Simulation summary

Within scalar-relativistic r²SCAN, the isolated neutral Ga–Lu diatomic system (minimum-energy electronic state among those found) is found to have an excitation energy from the lowest to the next electron configuration found at 2 Å of 0.27 eV, an excitation energy from the lowest to the next electron configuration found at 2.2 Å of 0.68 eV and an excitation energy from the lowest to the next electron configuration found at 2.4 Å of 0.83 eV.

Within scalar-relativistic r²SCAN, an isolated pair of neutral In and Hg atoms (lowest electronic state found) is found to have an excitation energy from the lowest to the next electron configuration found at 0.4 Å of 0.81 eV, an excitation energy from the lowest to the next electron configuration found at 0.5 Å of 0.55 eV, an excitation energy from the lowest to the next electron configuration found at 0.6 Å of 0.54 eV, an excitation energy from the lowest to the next electron configuration found at 1 Å of 0.68 eV, an excitation energy from the lowest to the next electron configuration found at 1.2 Å of 0.13 eV and an excitation energy from the lowest to the next electron configuration found at 1.4 Å of 0.44 eV.